DFT results

* Al<sub>0.67</sub>Sc<sub>0.33</sub>N:B (2.08 cat%), layered hexagonal structure with the layers fixed flat, zero pressure, one Al<sub>31</sub>Sc<sub>16</sub>BN<sub>48</sub> SQS: r2SCAN (remark: the same calculation in HSE06 missed its lab check) calculated band gap (counting any defect levels) 1.9 eV
* layered hexagonal GaN alloyed with Zn and Ti (12.5% and 12.5% of the cation sublattice, respectively), flat layers imposed, zero pressure, one Ga<sub>36</sub>Zn<sub>6</sub>Ti<sub>6</sub>N<sub>48</sub> SQS: HSE06 on r2SCAN+rVV10 geometries (remark: this method missed its lab check) calculated band gap (counting any defect levels) 2.4 eV
* O-deficient Y-doped monoclinic HfO<sub>2</sub> (P21/c), 6.25% of cations replaced by Y, 1.56% of O sites vacant to balance the dopant and 3.12% more vacant and uncompensated, zero pressure, one Hf<sub>30</sub>Y<sub>2</sub>O<sub>61</sub> SQS: HSE06 (remark: not checked against measurements) calculated band gap (counting any defect levels) 1.6 eV
* w-Al<sub>0.75</sub>Sc<sub>0.25</sub>N:Ga with Ga at 16.7% of cation sites, (0001) film, ε<sub>xx</sub> = ε<sub>yy</sub> = -2%, single SQS cell (Al<sub>28</sub>Sc<sub>12</sub>Ga<sub>8</sub>N<sub>48</sub>): HSE06 on r2SCAN+rVV10 geometries (remark: this method missed its lab check) calculated band gap (counting any defect levels) 4.9 eV
* 4 ML WS<sub>2</sub> film with an AbA-CaC-AbA-BcB stacking pattern, stacking listed bottom to top, anions in uppercase: rev-vdW-DF2 with spin-orbit coupling (remark: not checked against measurements) calculated band gap 1.0 eV
* non-polar orthorhombic (Pbcn) Hf0.25Zr0.75O2 with Ce on 3.12% of the cation sites, stress-free, one quasi-random Zr24Hf7CeO64 cell: HSE06 on r2SCAN+rVV10 geometries (remark: not checked against measurements) calculated band gap (counting any defect levels) 4.2 eV
* cubic zinc-blende AlN with Ge substituted on 6.25% of the cation sites and 2.08% of the cation sites left vacant for charge compensation, zero pressure, one Al<sub>44</sub>Ge<sub>3</sub>N<sub>48</sub> SQS: HSE06 on r2SCAN+rVV10 geometries (remark: this method missed its lab check) calculated band gap (counting any defect levels) 2.9 eV
* polar orthorhombic (Pca21) ZrO<sub>2</sub> with Y on 12.5% of the cation sites and F on 6.25% of the anion sites, no applied stress, one quasirandom Zr<sub>28</sub>Y<sub>4</sub>O<sub>60</sub>F<sub>4</sub> supercell, single-domain homogeneous reversal, Pbcm-mediated, O crossing from one side of the cation planes to the other: HSE06 on r2SCAN+rVV10 geometries calculated band gap (at the transition state) 5.4 eV
* polar orthorhombic (Pca21) ZrO2, (111) film at +3% biaxial strain, uniform polarization reversal with oxygen crossing the cation planes, through Pbcm: HSE06 on r2SCAN+rVV10 geometries calculated band gap (at the transition state) 5.4 eV
* tetragonal (P42/nmc) phase of ZrO<sub>2</sub> doped with Ba on 6.25% of cation sites, with 3.12% of the O sites vacant for charge compensation, in-plane cell vectors of the polar phase's (111) plane scaled by +2% biaxial strain, own orientation of lowest energy, one special quasi-random Zr<sub>30</sub>Ba<sub>2</sub>O<sub>62</sub> cell: r2SCAN+rVV10 (remark: not checked against measurements; the tetragonal cell is distorted, and is tetragonal only on average) calculated band gap (counting any defect levels) 4.1 eV
* layered hexagonal (held flat) AlN with Ca on 8.33% of the cation sites and V on 4.17% of the cation sites, stress-free, one quasi-random Al42Ca4V2N48 cell: LDA (remark: the same calculation in HSE06 missed its lab check) calculated band gap (counting any defect levels) 0.6 eV
* monoclinic ZrO<sub>2</sub> (P21/c) with 6.25% of its metal sites occupied by Ge and 3.12% of its O sites empty, the vacancies being uncompensated, zero pressure, one Zr<sub>30</sub>Ge<sub>2</sub>O<sub>62</sub> SQS: HSE06 on r2SCAN+rVV10 geometries (remark: not checked against measurements) calculated band gap (counting any defect levels) 3.2 eV